B2 PdAl (Pm-3m), +2.4% biaxial strain in the (001) plane by SG4 (remark: doubtful: the k-mesh, or the interpolation on it, may be too coarse) → softest optical mode frequency at q = 0 (negative if unstable) 228.9 cm-1
LaTaO4 (P2/c) by PBEsol → softest optical mode frequency at q = 0 (negative if unstable) 102.8 cm-1, directionally averaged lattice thermal conductivity κ_L at 300 K 6.186 W/m·K, isotopically pure lattice thermal conductivity κ_pure at 300 K, averaged over x, y and z 6.188 W/m·K
tetragonal AuZr₂Hf (P4/mmm) by r2SCAN → softest optical mode frequency at q = 0 (negative if unstable) 71.85 cm-1
ZnPS3 (C2/m) by HSE06+D3(BJ) → softest optical mode frequency at q = 0 (negative if unstable) 56.77 cm-1
ZnAl2O4 spinel (Fd-3m), -0.75% uniaxial strain along [110] by r2SCAN → softest optical mode frequency at q = 0 (negative if unstable) 192.8 cm-1
tetragonal ordered Hf₀.₅Zr₀.₅TiP (I4mm) by PET-OMat-S (machine-learned potential) → softest optical mode frequency at q = 0 (negative if unstable) 121.9 cm-1
orthorhombic Bi₂Sr₂O₇ (Imma), under biaxial strain of +0.5% in the (010) plane by MACE-MPA-0 (machine-learned potential) → softest optical mode frequency at q = 0 (negative if unstable) 44.49 cm-1
orthorhombic Sn₃Co₆V₂Ti (Immm), at 8 GPa by r2SCAN → softest optical mode frequency at q = 0 (negative if unstable) 67.03 cm-1
SrNiCuGa (R3m) by PET-OMat-S (machine-learned potential) → softest optical mode frequency at q = 0 (negative if unstable) 71.47 cm-1
rhombohedral Au₄Mo (R3̄m) by EAM (force field) → softest optical mode frequency at q = 0 (negative if unstable) 29.90 cm-1
rhombohedral In₂GeS (R3̄m), fixed In₂SiS cell by HSE06 → softest optical mode frequency at q = 0 (negative if unstable) 88.81 cm-1
trigonal Cd₄Mg₂S₃Se₃ (P3m1) by r2SCAN → softest optical mode frequency at q = 0 (negative if unstable) 24.42 cm-1, mean clamped-ion dielectric constant 5.173, n_avg (long-wavelength limit, mean over directions) 2.275
orthorhombic AlAgO₂ (Pna2₁), +4.5% strain along the [001] axis, no transverse cell relaxation by r2SCAN → softest optical mode frequency at q = 0 (negative if unstable) 46.55 cm-1, mean clamped-ion dielectric constant 3.891, n_avg (long-wavelength limit, mean over directions) 1.973
orthorhombic TiNbC (Pmmn) by PET-MAD-S 1.6 (machine-learned potential) → softest optical mode frequency at q = 0 (negative if unstable) 125.5 cm-1
AlAs, under biaxial strain of +1% in the (111) plane by r2SCAN+D4 → softest optical mode frequency at q = 0 (negative if unstable) 353.9 cm-1, mean clamped-ion dielectric constant 8.238, n_avg (long-wavelength limit, mean over directions) 2.870, optical birefringence (extraordinary minus ordinary) -0.021; vs experiment: unstrained AlAs (zincblende, F-43m): electronic permittivity = 8.16, refractive index = 3 (at 900 nm, approximate)
TiSiTa2C4 (P2/m) by PBEsol → softest optical mode frequency at q = 0 (negative if unstable) 99.85 cm-1, λ_e-ph 0.561, electronic mean free path at T = 300 K 5.359 nm